compound, symmetry, system, functional, result
Y2CS, P6_3/mmc, "N at the C position, substitution level 1/8", HSE06, calculated width of the largest electronic gap close to EF 0.579 eV; calculated HOMO-LUMO energy gap ΔEHL 0.000 eV
copper indium sulfide, R3m, "neutral Cu on the In site, relative to the pure elements, supercell of 28 atoms", r2SCAN, ΔEf 0.23 eV
(10-10)-oriented Al2C surface, P6_3/mmc, d_slab = 13.5 Å, PBEsol, calculated bandgap energy 0.00 eV
SnSi7Ge8, P3m1, -, SevenNet-0 (machine-learned potential), elastic constant C44 27.47 GPa; ν_VRH 0.320; Vickers hardness (empirical model) 4.483 GPa
Nb2Si3C5, P3m1, "neutral C vacancy (site 1 of 5), 40-atom supercell", PBEsol, density of states N(E) averaged over approximately EF ± 0.4 eV 0.332 states/eV per atom
SiO2, I-42d, "Pb substituting for Si, 1 in 16", PBEsol, substitution energy E_sub 7.41 eV
In3Ni2, P-3m1, "Cr at the In position (11-fold site), substitution level 1/18", r2SCAN, substitution energy E_sub 0.98 eV
tetragonal potassium manganese trifluoride, I4/mcm, "Fe at the Mn position, substitution level 1/8", PBEsol, total spin magnetic moment of the cell 1 μB; maximum local spin moment 4.263 μB